Calculated properties

formula	symmetry	system	theory	result	lab value
TlNbOI4	C2	-	r²SCAN+rVV10	crystal density 6.03 g/cm^3; energy above the lowest-energy combination of other phases -8 meV per atom; cohesive energy of the solid 3.62 eV/atom	-
Zr3TlC	Cmcm	-	r²SCAN	crystal density 8.45 g/cm^3; energy above the lowest-energy combination of other phases -2 meV per atom; cohesive energy of the solid 5.96 eV/atom; DOS(E_F) 0.60 per eV per atom	-
Bi4Nb2O11	P-1	-	r²SCAN	crystal density 8.02 g/cm^3; energy above the lowest-energy combination of other phases -2 meV per atom; cohesive energy of the solid 5.14 eV/atom	-
MgFeV(P2O7)2	P1	-	r²SCAN+U	crystal density 3.05 g/cm^3; energy above the lowest-energy combination of other phases 26 meV per atom	-
La3AuO	Pnma	-	r²SCAN	crystal density 8.19 g/cm^3; energy above the lowest-energy combination of other phases 17 meV per atom; cohesive energy of the solid 5.20 eV/atom; DOS(E_F) 0.60 per eV per atom	-
RbInSb	P-3m1	-	r²SCAN+rVV10	crystal density 3.98 g/cm^3; energy above the lowest-energy combination of other phases 187 meV per atom; cohesive energy of the solid 2.41 eV/atom; DOS(E_F) 0.10 per eV per atom	-
RbKCl2	R-3m	-	r²SCAN	crystal density 2.42 g/cm^3; energy above the lowest-energy combination of other phases 3 meV per atom; cohesive energy of the solid 3.28 eV/atom	K0.5Rb0.5Cl (alloy, rock salt, Fm-3m): density = 2.434 g/cm³ (300 K, X-ray density)
Gd3BiO3	C2/m	-	r²SCAN	crystal density 8.81 g/cm^3; energy above the lowest-energy combination of other phases 8 meV per atom; cohesive energy of the solid 6.23 eV/atom	-
La2SiO4(CN2)	P21/c	-	r²SCAN	crystal density 5.06 g/cm^3; energy above the lowest-energy combination of other phases -26 meV per atom; cohesive energy of the solid 6.72 eV/atom	-
AuIn31Sn16S16	P1	-	r²SCAN+rVV10	crystal density 5.27 g/cm^3; energy above the lowest-energy combination of other phases 108 meV per atom; cohesive energy of the solid 3.25 eV/atom	-
CaPbTi2O6	Amm2	-	r²SCAN	crystal density 5.72 g/cm^3; energy above the lowest-energy combination of other phases 13 meV per atom; cohesive energy of the solid 6.11 eV/atom	-
Sr2ScO3	Immm	-	r²SCAN	crystal density 5.06 g/cm^3; energy above the lowest-energy combination of other phases 211 meV per atom; cohesive energy of the solid 5.60 eV/atom; DOS(E_F) 0.27 per eV per atom	-
MgZn3O4	Pmn21	-	r²SCAN	crystal density 4.99 g/cm^3; energy above the lowest-energy combination of other phases 25 meV per atom; cohesive energy of the solid 4.11 eV/atom	-
Pt18AlSiB15P	Cm	no spin	r²SCAN	crystal density 13.83 g/cm^3; cohesive energy of the solid 5.98 eV/atom; DOS(E_F) 0.186 per eV per atom	-
CuCdGaS3	Cm	-	r²SCAN	crystal density 4.58 g/cm^3; energy above the lowest-energy combination of other phases 28 meV per atom; cohesive energy of the solid 3.48 eV/atom	-
PbRu15C64O64	C2/m	-	r²SCAN+rVV10	crystal density 2.61 g/cm^3; energy above the lowest-energy combination of other phases 273 meV per atom; cohesive energy of the solid 6.07 eV/atom	-
In3GaSb4	I-42m	-	r²SCAN+rVV10	crystal density 5.67 g/cm^3; energy above the lowest-energy combination of other phases 5 meV per atom; cohesive energy of the solid 2.97 eV/atom	-
SrMg4Pd2	P42/mnm	-	r²SCAN+rVV10	crystal density 4.36 g/cm^3; energy above the lowest-energy combination of other phases 6 meV per atom; cohesive energy of the solid 3.04 eV/atom; DOS(E_F) 0.46 per eV per atom	-
ScNbC2	R-3m	-	r²SCAN	crystal density 5.71 g/cm^3; energy above the lowest-energy combination of other phases -39 meV per atom; cohesive energy of the solid 7.17 eV/atom; DOS(E_F) 0.13 per eV per atom	-
chalcopyrite CdGeP2	I-42d	-	optB86b-vdW	crystal density 4.54 g/cm^3; energy above the lowest-energy combination of other phases -15 meV per atom	density = 4.48 g/cm³ (chalcopyrite)
Ti2TaC2	C2/c	-	LDA	crystal density 8.37 g/cm^3; energy above the lowest-energy combination of other phases 57 meV per atom; DOS(E_F) 0.43 per eV per atom	-
CdGa2SnAs4	I-4	-	r²SCAN+rVV10	crystal density 5.56 g/cm^3; energy above the lowest-energy combination of other phases 18 meV per atom; cohesive energy of the solid 3.18 eV/atom	-
BeGa2S4	I-42m	-	GGA-PBEsol	crystal density 3.48 g/cm^3; energy above the lowest-energy combination of other phases -17 meV per atom	-
pyrite-type RhTe2	-	-	r²SCAN+rVV10	crystal density 8.78 g/cm^3; energy above the lowest-energy combination of other phases 25 meV per atom; cohesive energy of the solid 4.06 eV/atom; DOS(E_F) 0.65 per eV per atom	density = 8.84 g/cm³ (pyrite, polycrystal)